DFT results

Q: What does r2SCAN + spin-orbit coupling give for MoCrNiIr (Pmmm, orthorhombic)?
A: The magnetocrystalline anisotropy K is 4.27 MJ/m³, the E_MAE is 1.4 meV per magnetic atom, the magnetocrystalline anisotropy field μ₀H_A is 50 T, the κ (magnetic hardness) is 10.89, the theoretical maximum energy product is 9 kJ/m³ and the spin part of the magnetisation is 0.21 T.

Q: What does DFT (r2SCAN) give for NbMnAl2 (P4/mmm, tetragonal)?
A: The absolute value of eQV_zz/h at the manganese nucleus is 37.6 MHz, the position of the highest-frequency peak in the manganese NQR spectrum is 11.3 MHz, the Vzz at the Al nucleus is -1.92 ×10²¹ V/m², the asymmetry parameter of the electric field gradient at Al is 0.00, the absolute value of eQV_zz/h at the aluminum nucleus is 6.81 MHz and the position of the highest-frequency peak in the aluminum NQR spectrum is 2.04 MHz.

Task: estimate the DFT (r2SCAN) result for VCo2Pt (P4/mmm, tetragonal).
Answer: bulk modulus B0 195 GPa

Task: estimate the hybrid DFT (HSE06) result for CaFeP2O7 (P-1).
Answer: calculated smallest direct gap 4.29 eV

Q: What does r2SCAN+U give for CaMg14MnO16 (Pmmm, orthorhombic)?
A: The effective hole mass parallel to a is 2.5 m₀.

Task: estimate the DFT (r2SCAN) result for CaCdF4 (P4/mmm, tetragonal).
Answer: electron effective mass mn* (density of states) 0.52 m₀, CB effective density of states at 300 K 9.4e+18 per cm³, spacing of the two lowest CBs 3.80 eV, effective mass of holes 2.2 m₀, density-of-states mass md* for holes 2.7 m₀ and effective density of states in the valence band at 300 K 1.1e+20 per cm³

Q: What does hybrid DFT (HSE06) give for La3ScO6 (R-3)?
A: The calculated bandgap energy is 5.6 eV.

Task: estimate the DFT (r2SCAN) result for BaPd8O16 (Pc, monoclinic).
Answer: NN Pd–O separation 1.97 Å and NN Ba–O separation 2.91 Å

Task: estimate the DFT (r2SCAN) result for SrRuGe3 (I4mm, tetragonal).
Answer: Ru 4d orbital occupancy per atom 7.6, barycentre of the filled part of the Ru 4d band referenced to the Fermi energy -2.23 eV, Ge 4s orbital occupancy per atom 1.5, barycentre of the filled part of the Ge 4s band referenced to the Fermi energy -8.27 eV, Ge 4p orbital occupancy per atom 2.8 and barycentre of the filled part of the Ge 4p band referenced to the Fermi energy -2.90 eV

Q: What does DFT (r2SCAN) give for NaCuNpSe3 (Cmcm, orthorhombic)?
A: The absolute value of eQV_zz/h at the copper nucleus is 2.59 MHz and the position of the highest-frequency peak in the copper NQR spectrum is 1.40 MHz.

Task: estimate the DFT (r2SCAN) result for Pd6Pt2Au3 (P-1, triclinic).
Answer: resistivity–mean free path product along the worst axis 12.9 ×10⁻¹⁶ Ω m² and spin polarization of the current 40 %

Q: What does DFT (r2SCAN) give for Ti2Pd2AlSb (I-42d, tetragonal)?
A: The dE_g/dP is 7.8 meV/GPa, the calculated derivative of the band gap with respect to ln V is -1.03 eV, the calculated logarithmic volume derivative of the minimum direct bandgap is -1.07 eV and the B is 131 GPa.

Q: What does DFT (r2SCAN) give for Ca3AgAl3Sn2 (P-62m, hexagonal)?
A: The Re(ε) at 633 nm is -1.6 and the dielectric loss factor ε″ at 633 nm wavelength is 31.

Q: What does DFT (r2SCAN) give for SrCaAu (Pnma, orthorhombic)?
A: The plasma frequency is 2.88 eV, the √⟨v_F²⟩ is 3.71 ×10⁵ m/s, the ρλ is 23.7 ×10⁻¹⁶ Ω m², the ωp,min is 2.57 eV, the Drude plasma energy (maximum over directions) is 3.31 eV and the ρ0λ along the best axis is 19.0 ×10⁻¹⁶ Ω m².

Task: estimate the DFT (r2SCAN) result for CaPd12B4 (Im-3, cubic).
Answer: Pd 4d orbital occupancy per atom 9.3, barycentre of the filled part of the Pd 4d band referenced to the Fermi energy -2.85 eV, B 2p orbital occupancy per atom 2.3 and barycentre of the filled part of the B 2p band referenced to the Fermi energy -4.43 eV

Q: What does DFT (r2SCAN) give for BiZnO3 (P-1)?
A: The formation energy relative to the convex hull is 70 meV/atom, the cohesive energy Ec is 3.70 eV per atom, the mass density is 8.59 g cm⁻³ and the formation enthalpy with spin-orbit coupling is -1.152 eV per atom.

Task: estimate the r2SCAN+rVV10 result for BaTeSe (Cc).
Answer: effective mass of electrons 0.21 m₀

Task: estimate the r2SCAN+U result for Y2MgVO6 (R-3, rhombohedral).
Answer: magnetization 0.11 T

Q: What does DFT (r2SCAN) give for Ba2Au6Si3 (P-62m, hexagonal)?
A: The shear modulus is 20.9 GPa, the E is 57.6 GPa, the Poisson's ratio σ is 0.37, the mass density is 10.5 g cm⁻³, the B is 75.8 GPa and the universal elastic anisotropy (AU) is 1.8.

Q: What does r2SCAN+rVV10 give for Sr(HSeO3)2 (P-1, triclinic)?
A: The effective mass of holes in a direction inclined at 11° to [10−1] is 2.2 m₀, the effective mass of holes in a direction inclined at 12° to [101] is 3.8 m₀ and the effective mass of holes at 13° to the ac-plane normal is 5.9 m₀.

Q: What does r2SCAN+rVV10 give for LiAgBr3 (Cc, monoclinic)?
A: The ħω_p (intraband, unscreened) is 1.67 eV, the minimum unscreened plasma energy over polarizations is 1.33 eV, the lowest plasmon energy is 16.71 eV, the percentage of solar radiation absorbed by an opaque slab is 74 %, the daylight transmittance of a 10 nm film is 77 % and the hyperbolic window width is 0.00 eV.

Q: What does DFT (r2SCAN) give for CeIr2P2 (P4/nmm, tetragonal)?
A: The bulk modulus B0 is 189 GPa.

Q: What does r2SCAN+U shifted to the HSE06 gap give for Sr5Ca3Mn5Ti3O24 (P1, triclinic)?
A: The calculated absorption onset energy minus bandgap is 0.28 eV, the direct absorption onset at α = 10 μm⁻¹ is 2.79 eV, the direct-transition absorption coefficient α(589 nm) is 0.012 per μm and the ideal PCE at 0.5 μm absorber thickness (direct transitions only) is 14.2 %.

Q: What does DFT (r2SCAN) give for Ni2Rh3Pt4 (C2/m)?
A: The mean net atomic charge of Ni from Bader analysis is 0.42 e, the mean net atomic charge of Rh from Bader analysis is 0.12 e and the mean net atomic charge of Pt from Bader analysis is -0.30 e.

Q: What does DFT (r2SCAN) give for Sc6CuSn2 (P-62m)?
A: The Sc 3d orbital occupancy per atom is 1.8, the barycentre of the filled part of the Sc 3d band referenced to the Fermi energy is -1.35 eV, the Cu 3d orbital occupancy per atom is 9.6, the barycentre of the filled part of the Cu 3d band referenced to the Fermi energy is -3.50 eV, the Sn 5s orbital occupancy per atom is 1.4 and the barycentre of the filled part of the Sn 5s band referenced to the Fermi energy is -7.73 eV.

Task: estimate the DFT (r2SCAN) result for CoIn3 (P42/mnm, tetragonal).
Answer: NN Co–In separation 2.58 Å

Task: estimate the DFT (r2SCAN) result for Y4Pd3Cu (Pmm2, orthorhombic).
Answer: heat of formation -0.8 eV per atom

Q: What does DFT (r2SCAN) give for Ca2AgCoN2 (Pmmm, orthorhombic)?
A: The NN Co–N separation is 1.76 Å, the NN Ag–N separation is 2.05 Å and the NN Ca–N separation is 2.43 Å.

Task: estimate the r2SCAN+rVV10 result for Tl5PaTe4 (C2/m, monoclinic).
Answer: V/N 34 A^3/atom

Q: What does DFT (r2SCAN) give for ThAu (Cmcm, orthorhombic)?
A: The small-sphere absorption in water over the 400–700 nm range is 23 μm²/μm³ and the small-sphere absorption in water over the 700–1350 nm range is 4.9 μm²/μm³.

Task: estimate the DFT (r2SCAN) result for GdCo12B6 (R-3m, rhombohedral).
Answer: mean net atomic charge of Gd from Bader analysis 1.72 e, mean net atomic charge of Co from Bader analysis 0.05 e and mean net atomic charge of B from Bader analysis -0.38 e

Q: What does DFT (r2SCAN) give for Co2MnGa (P4/mmm, tetragonal)?
A: The d ln M/d ln V is 1.17 and the B is 181 GPa.